## barium nickel germanide Ba₂NiGe₂ [P2₁/m]
r²SCAN results
net magnetic moment μ: 0.00 μB per atom

## Zr-W-Re compound Zr₂W₃Re [Pmma], (110) facet
r²SCAN results
specific surface energy: 3.30 J m-2

## rubidium titanium oxide RbTi₅O₈ [C2/m]
r²SCAN results
formation energy: -2.99 eV atom⁻¹

## erbium osmium germanide Er₅OsGe₃ [P6₃/mcm]
r²SCAN results
formation energy: -0.69 eV atom⁻¹

## OsPt₃Sb₃As₃Te₂ [R3]
r2SCAN+rVV10 results
calculated VBM–CBM gap: 0.00 eV

## ZrGa3 [I4/mmm], interstitial H
r²SCAN results
binding energy of a single interstitial H atom: -0.72 eV
lattice volume expansion due to a single hydrogen interstitial: 4.5 Å^3
change in total magnetic moment of the cell on adding one H atom: 0.00 Bohr magnetons

## AlPO₄ [I4₁/a]
r²SCAN results
net magnetic moment μ: 0.00 μB per atom

## palladium hafnium oxide PdHf₁₅O₃₂ [C2]
HSE06 results
calculated VBM–CBM gap: 3.49 eV